First-principles data

According to HSE06 hybrid DFT, the Y_In defect in tetragonal InAlP2 [P-4m2] (chemical potentials referenced to the elemental phases) (remark: a hybrid suits this metal reservoir poorly; not checked against measurements) has a defect formation energy with E_F halfway between the VBM and CBM of -1.19 eV, a preferred defect charge q with the electron chemical potential at mid-gap of 0.00 e and a formation energy in the 0 charge state with the Fermi level at the valence band maximum of -1.19 eV.
At the r²SCAN with HSE06 band edges level, the P_As defect in cubic Al8SbAs7 [F-43m] (ordered alloy, 24g site, 4 Al nearest neighbours at a mean 2.47 Å, elemental reservoirs) (remark: not checked against measurements) shows a defect formation energy with E_F halfway between the VBM and CBM of -0.16 eV and a preferred defect charge q with the electron chemical potential at mid-gap of 0.00 e.
According to rev-vdW-DF2 with HSE06 band edges, the Al_Zn defect in orthorhombic MgZnO2 [Pmc21] (ordered compound, μ_i set to the pure elements) (remark: not checked against measurements) has a defect formation energy with E_F halfway between the VBM and CBM of -4.45 eV and a preferred defect charge q with the electron chemical potential at mid-gap of 1 e.
At the r²SCAN with HSE06 band edges level, the Cu_Zr defect in HfZrO4 (HZO) [Cmmm] (chemical potentials referenced to the elemental phases) (remark: not checked against measurements) shows a defect formation energy with E_F halfway between the VBM and CBM of 9.33 eV and a preferred defect charge q with the electron chemical potential at mid-gap of -2 e.
At the r²SCAN+rVV10 with HSE06 band edges + a polaron self-interaction correction level, the As_i defect in zinc-blende ZnTe (chemical potentials referenced to the elemental phases) (remark: a lower state may be missing; not checked against measurements) shows a defect formation energy with E_F halfway between the VBM and CBM of 3.06 eV and a preferred defect charge q with the electron chemical potential at mid-gap of 0.00 e.
At the r²SCAN with HSE06 band edges level, Er on Ga's site in luzonite Ga3AlAs4 [P-43m] (an ordered alloy, with the pure elements as reservoirs) (remark: the guest's 4f shell is frozen; not checked against measurements) shows a defect formation energy with E_F halfway between the VBM and CBM of -0.50 eV and a preferred defect charge q with the electron chemical potential at mid-gap of 0.00 e.
According to rev-vdW-DF2 with HSE06 band edges, the B_Al defect in tetragonal GaAlSb2 [P-4m2] (ordered compound, μ_i set to the pure elements) (remark: not checked against measurements) has a defect formation energy with E_F halfway between the VBM and CBM of 1.64 eV and a preferred defect charge q with the electron chemical potential at mid-gap of 0.00 e.
At the HSE06 hybrid DFT level, the H_i defect in cubic Zn4SeS3 [P-43m] (ordered compound, μ_i set to the pure elements) (remark: a lower state may be missing; not checked against measurements) shows a defect formation energy with E_F halfway between the VBM and CBM of 1.23 eV, a preferred defect charge q with the electron chemical potential at mid-gap of 1 e, a formation energy in the +1 charge state with the Fermi level at the valence band maximum of -0.29 eV and a formation energy in the -1 charge state with the Fermi level at the valence band maximum of 3.59 eV.
According to HSE06 hybrid DFT, the F_Se defect in rock-salt lead(II) selenide [Fm-3m] (chemical potentials referenced to the elemental phases) (remark: not checked against measurements) has a defect formation energy with E_F halfway between the VBM and CBM of -1.90 eV, a preferred defect charge q with the electron chemical potential at mid-gap of 1 e and a formation energy in the +1 charge state with the Fermi level at the valence band maximum of -2.26 eV.
According to HSE06 hybrid DFT, the P_i defect in cubic InAl3As4 [P-43m] (ordered compound, μ_i set to the pure elements) (remark: a lower state may be missing; not checked against measurements) has a defect formation energy with E_F halfway between the VBM and CBM of 2.82 eV, a preferred defect charge q with the electron chemical potential at mid-gap of 1 e, a formation energy in the +1 charge state with the Fermi level at the valence band maximum of 1.74 eV and a formation energy in the -1 charge state with the Fermi level at the valence band maximum of 4.23 eV.
At the rev-vdW-DF2 with HSE06 band edges level, the Li_i defect in rhombohedral yttrium oxyfluoride [R-3m] (chemical potentials referenced to the elemental phases) (remark: a lower state may be missing; not checked against measurements) shows a defect formation energy with E_F halfway between the VBM and CBM of -0.44 eV and a preferred defect charge q with the electron chemical potential at mid-gap of 1 e.
According to r²SCAN+rVV10 with HSE06 band edges, interstitial Ag in zinc-blende InSb [F-43m] (with the pure elements as reservoirs) (remark: an unsure finite-size correction; a lower state may be missing; not checked against measurements) has a defect formation energy with E_F halfway between the VBM and CBM of 0.76 eV and a preferred defect charge q with the electron chemical potential at mid-gap of 1 e.